DFT results

DFT-r2SCAN gives Ag₂TlAsS₄ (I222) a formation energy of -0.3 eV per atom.

DFT-r2SCAN gives CsCaMnCl6 (C2) a formation energy of -2.0 eV per atom.

DFT-PBEsol predicts that Fe₂PdMnCo₅ (Cm) (remark: doubtful) has a formation energy of 0.1 eV per atom.

SevenNet-l3i5 (machine-learned potential) gives Ti5In4Al (P4/mmm) a formation energy of -0.3 eV per atom.

vdW-DF3-opt2 predicts that Ti₃Sn (Cmcm) (remark: doubtful: it includes the strain energy of another functional's geometry) has a formation energy of -0.3 eV per atom.

PET-OMAD-S (machine-learned potential) gives Ag₂PdSn (P6̄m2) a formation energy of 0.1 eV per atom.

DFT-r2SCAN gives MoMnAs (F4̄3m) a formation energy of -0.1 eV per atom.

DFT-r2SCAN gives FeCoB₂ (P2₁/c) (remark: doubtful: it includes the strain energy of another functional's geometry) a formation energy of -0.2 eV per atom.

PET-MAD-S 1.6 (machine-learned potential) gives Ba₂N₂F (C2/c) a formation energy of -1.7 eV per atom.

DFT-r2SCAN predicts that ScFeAl2 (P4/mmm) has a formation energy of -0.3 eV per atom.

DFT-r2SCAN gives Y₇Ni₂Te₂ (Imm2) a formation energy of -0.8 eV per atom.

DFT (LDA) gives Hf₂TaSe₄Te₂ (C2/m) (remark: doubtful: it includes the strain energy of another functional's geometry) a formation energy of -0.9 eV per atom.

DFT-PBEsol predicts that CrMn₃Ni₂ (Amm2) has a formation energy of 0.0 eV per atom.

SevenNet-0 (machine-learned potential) predicts that Co₂CuAg₃Al₄ (Amm2) has a formation energy of 0.1 eV per atom.

PET-OMat-S (machine-learned potential) gives Rb₂TiCl₄Br₂ (I4/mmm) a formation energy of -1.9 eV per atom.

MACE-MPA-0 (machine-learned potential) gives IrCoAl₂ (P4/mmm) a formation energy of -0.8 eV per atom.

HSE06+D3(BJ) predicts that a sheet of Ni₃GeTe₂ (P6₃/mmc) (layer count 1) (remark: doubtful: it includes the strain energy of another functional's geometry) has a formation energy of -0.2 eV per atom.

DFT-PBEsol gives Ti₅Ru₆Sb (Immm) a formation energy of -0.7 eV per atom.

DFT-r2SCAN gives BaPbUCoO₆ (F4̄3m) a formation energy of -2.4 eV per atom.

DFT-HSE06 gives MgBe₃Ge₄P₈ (C2) a formation energy of -0.3 eV per atom.

DFT-r2SCAN gives HgZn₄S₃Te₂ (R3m) a formation energy of -0.6 eV per atom.

MACE-MPA-0 (machine-learned potential) gives Sc₃C (R3̄m) a formation energy of -0.3 eV per atom.

DFT (LDA) gives Ga₃Al₃SbP₂As₃ (Cm) a formation energy of -0.4 eV per atom.

DFT-PBEsol predicts that Au6GeBi2 (P-3m1) has a formation energy of 0.0 eV per atom.

r2SCAN+rVV10 gives LiMn3Pt4Sn4 (P-43m) a formation energy of -0.6 eV per atom.

DFT-r2SCAN predicts that Co8Ni3 (C2/m) has a formation energy of 0.0 eV per atom.

DFT-HSE06 predicts that La2RuIr3 (P63/mmc) (remark: doubtful: it includes the strain energy of another functional's geometry) has a formation energy of -0.6 eV per atom.

PET-MAD-S 1.6 (machine-learned potential) predicts that Ca2Pd9Sb4 (P-3m1) has a formation energy of -0.6 eV per atom.

DFT-HSE06 predicts that Mo₃Ga₂B₂ (Immm) (remark: doubtful: it includes the strain energy of another functional's geometry) has a formation energy of 0.1 eV per atom.

r2SCAN+D3(BJ) gives K₄InBrCl₄ (Cm) (remark: doubtful: it includes the strain energy of another functional's geometry) a formation energy of -2.0 eV per atom.

DFT-PBEsol predicts that Ag₂Sn₃SiAs₆ (P1) has a formation energy of 0.0 eV per atom.

DFT (LDA) predicts that Fe3Ni4 (Immm) (remark: doubtful: it includes the strain energy of another functional's geometry) has a formation energy of 0.0 eV per atom.